Calculations on orthorhombic ScCoAl₄ (Cmcm) with r2SCAN meta-GGA yield a mean Bader basin volume V_Bader of Sc of 11.9 Å3, a mean Bader basin volume V_Bader of Co of 28.5 Å3 and a mean Bader basin volume V_Bader of Al of 13.8 Å3.
Calculations on cubic Ti₄Sb₃ (I-43d) with r2SCAN meta-GGA yield a mean Bader basin volume V_Bader of Ti of 12.4 Å3 and a mean Bader basin volume V_Bader of Sb of 29.2 Å3.
With r2SCAN meta-GGA, we obtain for cubic YPd₄Au (F-43m) a mean Bader basin volume V_Bader of Y of 14.3 Å3, a mean Bader basin volume V_Bader of Pd of 16.9 Å3 and a mean Bader basin volume V_Bader of Au of 22.1 Å3.
With r²SCAN+rVV10, we obtain for monoclinic AgGaTeS (Cc) a mean Bader basin volume V_Bader of Ag of 23.1 Å3, a mean Bader basin volume V_Bader of Ga of 15.1 Å3, a mean Bader basin volume V_Bader of Te of 37.0 Å3 and a mean Bader basin volume V_Bader of S of 26.2 Å3.
Calculations on monoclinic YbGeBr₄ (P2/m) with r²SCAN+rVV10 yield a mean Bader basin volume V_Bader of Yb of 16.6 Å3, a mean Bader basin volume V_Bader of Ge of 18.0 Å3 and a mean Bader basin volume V_Bader of Br of 36.7 Å3.
Calculations on trigonal SrAlSiH (P3m1) with r2SCAN meta-GGA yield a mean Bader basin volume V_Bader of Sr of 19.1 Å3, a mean Bader basin volume V_Bader of Al of 8.3 Å3, a mean Bader basin volume V_Bader of Si of 38.9 Å3 and a mean Bader basin volume V_Bader of H of 10.3 Å3.
With r2SCAN meta-GGA, we obtain for orthorhombic Mg₅Rh₆Te (Cmmm) a mean Bader basin volume V_Bader of Mg of 5.1 Å3, a mean Bader basin volume V_Bader of Rh of 22.7 Å3 and a mean Bader basin volume V_Bader of Te of 18.0 Å3.
Calculations on Y3ScO6 (R-3) with r2SCAN meta-GGA yield a mean Bader basin volume V_Bader of Y of 12.9 Å3, a mean Bader basin volume V_Bader of Sc of 8.4 Å3 and a mean Bader basin volume V_Bader of O of 15.6 Å3.